Calculated properties

1. tetragonal Ba₂MnZn₂P₂O₂ [I4/mmm, No. 139]: r2SCAN volume 18.5 Å³/atom
2. tetragonal AgCuAl₃ [I4mm, No. 107]: r2SCAN volume 15.1 Å³/atom